Simulation summary

Experimentally, BiNbO4 (phase not stated) has a density of 7.297 g/cm³ (from XRD lattice parameters). According to r²SCAN, triclinic bismuth niobate has a mass density of 7.36 g/cm³, an energy relative to competing phases of 8 meV/atom and a cohesive energy of 5.64 eV per atom. According to r2SCAN+rVV10, AuMgSb (No. 216) has a mass density of 8.49 g/cm³, an energy relative to competing phases of -69 meV/atom, a cohesive energy of 3.27 eV per atom and a DOS at the Fermi level of 0.13 per eV per atom.